r2SCAN+rVV10 predicts that the (100) surface of Si7C [I-42m] (5.2 Å film) has an electron affinity χ of 4.28 eV.
HSE06 gives tetragonal CaTiO3 [I4/mcm] a formation enthalpy of -3.27 eV/atom. Measurements on CaTiO3 (Pnma) find a formation enthalpy of -1660.6 kJ/mol (298 K).